Formula, Space group, System, Functional, Result
AlBIn2P2Sb2, #1, -, PET-OMat-S (machine-learned potential), ΔHf -0.1 eV per atom
AuB, #164, same cell size and shape as PtB, LDA, calculated electronic band gap 0.0 eV